## second intermediate in the aqueous oxidation of the Si-Si bond of Si(OH)3-Si(SiH3)2GeH3 (a cluster model of SiGe) by peracetic acid, 3 further explicit waters, etchant at 1 mol/L, multistep oxidation; at this point: adduct
B3LYP-D4/C-PCM results
Si-Si distance (bond to the leaving group): 2.367 Å

## hydroxylated m-HfO2(-111) surface (OH coverage: 2.3 nm⁻² terminal, 2.3 nm⁻² bridging), band of the Mo-O stretch of O bonded to three Hf and Mo (mixed with the symmetric Mo-F stretch of F bonded to Hf and Mo; one mode per cell) at the reacting site after the step O-H* + MoF6 → O-MoF5* + HF, supercell cross-section 1.3 nm²
PBEsol results
remark: not checked against measurements; other bonds also changed, which the equation doesn't show; the product may have lower forms; rough, from few k-points
infrared intensity (per cell, summed over both in-plane directions): 56 km/mol

## amorphous In-Zn mixed oxide with a molar In-to-Zn ratio of 1:2, In atom (bonded to 6 O; 3.79 Å from the defect) at interstitial H (charge +1; as a hydroxyl; nearest metals Zn at 2.4 Å, Zn at 2.5 Å, Zn at 2.5 Å, In at 2.6 Å and Zn at 2.6 Å)
HSE06 on r2SCAN geometries results
remark: such values missed their lab check, which had only other elements; a learned potential made the glass; the sign means little, as η is near 1
quadrupole coupling C_Q of ¹¹⁵In: 106 MHz

## InAl3As4 in P-43m, Pt on Al's site, an ordered alloy
r²SCAN results
remark: this charge state isn't settled
distance from the Pt atom to its nearest neighbour, As (charge -1): 2.45 Å
displacement of the Pt atom from the lattice site (charge -1): 0.01 Å